According to DFT (r2SCAN), the (10-10) facet of Mg3Y2Au4 intermetallic (space group P-3m1, no. 164) (8.2 Å film) (remark: doubtful: the cells may differ in a second way, such as a distortion that only some of them made, so their differences needn't come from the stated change) has an electron work function of 3.42 eV.

At the DFT (r2SCAN) level, the (10-10) facet of MoPd5 intermetallic (space group P-62m, no. 189) (8.3 Å film) shows an electron work function of 4.72 eV.

At the DFT-PBEsol level, the (0 0 1) facet of Ti3MoIr intermetallic (space group Cmcm, no. 63) (4.4 Å film) shows an electron work function of 4.41 eV.

At the DFT-PBEsol level, the (100) surface of HfNb2Sn (space group P21/m) (4.2 Å film) shows an electron work function of 4.10 eV.

At the DFT-PBEsol level, a (001)-oriented film of europium vanadium oxide (EuVO4) (about 11 Å thick) shows an electron work function of 6.81 eV.

According to DFT (LDA), a Ge-on-Ga substitution (next to 1 Ga, 1 S and 2 Te) in a sheet of ordered GaTe0.5S0.5 (1 in 16) (remark: doubtful) has an electron work function of 4.05 eV.

At the DFT (r2SCAN) level, the (0 1 0) facet of Ag6ZnGa5 intermetallic (space group C2/m, no. 12) (4.4 Å film) shows an electron work function of 4.54 eV.

At the DFT-PBEsol level, the (1 0 0) facet of cerium cobalt antimonide (CeCoSb2) (space group P4/nmm, no. 129) (8.6 Å film) shows an electron work function of 3.88 eV.

According to r²SCAN+D3(BJ), the (0 1 0) facet of magnesium osmium oxide (MgOsO4) (space group Cmmm, no. 65) (16.2 Å film) has an electron work function of 5.92 eV.

According to r²SCAN-L, a (110) film of Ta3NbMn2 (about 9 Å thick ({110} on the underlying cubic axes)) has an electron work function of 4.49 eV.

At the MVS level, the (100) surface of ScNbSi (space group P4/nmm) (9.6 Å film) shows an electron work function of 3.85 eV.

According to DFT-PBEsol, the (1 0 0) facet of Ba2In3Bi2 intermetallic (space group C2/m, no. 12) (11.5 Å film) has an electron work function of 3.30 eV.

According to vdW-DF3-opt2, a (1 0 0)-oriented Nb3MoCN2 surface (space group Immm, no. 71) (10.9 Å film) has an electron work function of 3.80 eV.

At the r²SCAN+SOC level, the (110) surface of Ba2SrMg (space group P4mm) (9.0 Å film) shows an electron work function of 2.42 eV.

According to DFT-PBEsol, the (10-10) surface of MgVN2 (space group R-3m) (5.0 Å film) has an electron work function of 3.79 eV.

At the rev-vdW-DF2 level, a (110)-oriented film of yttrium silicide (YSi2) (about 8 Å thick) shows an electron work function of 4.05 eV.

According to DFT (r2SCAN), the (0 0 1) facet of NbPtAu intermetallic (space group Cmcm, no. 63) (9.2 Å film) has an electron work function of 4.83 eV.

At the DFT-PBEsol level, the (001) surface of Ca3Ni4In4 (space group I-43m) (7.7 Å film) shows an electron work function of 4.15 eV.

According to DFT (r2SCAN), the (11-20) facet of BaAuZnIn intermetallic (space group R3m, no. 160) (11.4 Å film) has an electron work function of 3.09 eV.

At the HISS level, the (1 0 0) facet of nickel germanide (Ni3Ge) (space group I4/mmm, no. 139) (5.4 Å film) shows an electron work function of 4.83 eV.

According to HLE17, a (11-20)-oriented film of gold tin arsenide (AuSnAs) (about 8 Å thick (on the ordered crystal's own axes), with Hg for the outermost Au) has an electron work function of 4.89 eV.

At the HSE12s level, the (11-20) surface of WTi2VC4 (space group R3m) (7.5 Å film) shows an electron work function of 4.09 eV.

At the MS-PBEl level, a (0 0 1)-oriented Sc3SiSe2 surface (space group Immm, no. 71) (11.5 Å film) shows an electron work function of 2.85 eV.

According to r²SCAN+D3(BJ), a freestanding sheet of nickel gallium telluride (Ni3GaTe2) (space group P6_3/mmc, no. 194) (1 layer) has an electron work function of 4.33 eV.